FeCo₇Ir₂ (space group #2) by r2SCAN -> nearest neighbours (Co–Co) 2.49 Å, nearest neighbours (Co–Ir) 2.53 Å, nearest neighbours (Fe–Co) 2.54 Å
CaMgTi₂O₆ (space group #15) by r2SCAN -> nearest neighbours (Ti–O) 1.78 Å, nearest neighbours (Mg–O) 1.96 Å, nearest neighbours (Ca–O) 2.40 Å
DyHoO₂Te (space group #11) by r2SCAN -> nearest neighbours (Ho–O) 2.20 Å, nearest neighbours (Dy–O) 2.24 Å, nearest neighbours (Dy–Te) 3.15 Å
Fe₁₃Ga₃ (space group #38) by r2SCAN -> nearest neighbours (Fe–Fe) 2.46 Å, nearest neighbours (Fe–Ga) 2.48 Å
ScNi₂Al (space group #194) by r2SCAN -> nearest neighbours (Ni–Ni) 2.29 Å, nearest neighbours (Ni–Al) 2.48 Å, nearest neighbours (Sc–Ni) 2.54 Å
Bi₂BrF₅ (space group #71) by r2SCAN -> nearest neighbours (Bi–F) 2.20 Å, nearest neighbours (Bi–Br) 3.18 Å
C₁₄H₁₂O₈SZn (space group #13) by r²SCAN+rVV10 -> nearest neighbours (H–O) 0.98 Å, nearest neighbours (H–C) 1.08 Å, nearest neighbours (C–O) 1.25 Å, nearest neighbours (C–C) 1.38 Å, nearest neighbours (O–S) 1.44 Å, nearest neighbours (Zn–O) 1.97 Å
Y₂ScCu (space group #44) by r2SCAN -> nearest neighbours (Sc–Cu) 2.69 Å, nearest neighbours (Y–Cu) 2.97 Å
Ti₂PdPt (space group #123) by r2SCAN -> nearest neighbours (Ti–Pt) 2.77 Å, nearest neighbours (Ti–Pd) 2.79 Å
BaNiZn₃ (space group #63) by r2SCAN -> nearest neighbours (Ni–Zn) 2.43 Å, nearest neighbours (Ba–Zn) 3.19 Å
C₁₄H₂₄Ag₂F₄O₄S₄ (space group #2) by r²SCAN+rVV10 -> nearest neighbours (H–C) 1.09 Å, nearest neighbours (C–O) 1.24 Å, nearest neighbours (C–F) 1.36 Å, nearest neighbours (C–S) 1.81 Å, nearest neighbours (Ag–O) 2.32 Å
AuScSnSe₃ (space group #62) by r²SCAN+rVV10 -> nearest neighbours (Au–Se) 2.42 Å, nearest neighbours (Sc–Se) 2.69 Å, nearest neighbours (Sn–Se) 2.78 Å
La₂IrS₅ (space group #55) by r2SCAN -> nearest neighbours (Ir–S) 2.40 Å, nearest neighbours (La–S) 2.84 Å
RbTlGeO3 (space group P-1) by r2SCAN -> nearest neighbours (Ge–O) 1.72 Å, nearest neighbours (Tl–O) 2.46 Å, nearest neighbours (Rb–O) 2.86 Å
C₅H₈AgBrN₂ (space group #12) by r²SCAN+rVV10 -> nearest neighbours (C–H) 1.08 Å, nearest neighbours (C–N) 1.35 Å, nearest neighbours (Ag–C) 2.07 Å, nearest neighbours (Ag–Br) 2.48 Å
Ba₃Mn₂PtO₉ (space group #166) by r²SCAN+U -> nearest neighbours (Mn–O) 1.92 Å, nearest neighbours (Pt–O) 2.01 Å, nearest neighbours (Ba–O) 2.83 Å